Q: What does r2SCAN+rVV10 give for Bi2AuLa (P4/nmm, tetragonal)?
A: The D_calc is 11.32 g/cc, the E_hull (compound itself excluded from the hull) is 54 meV atom⁻¹, the cohesive energy per atom is 4.02 eV atom⁻¹ and the density of states at the Fermi energy is 0.37 per eV per atom.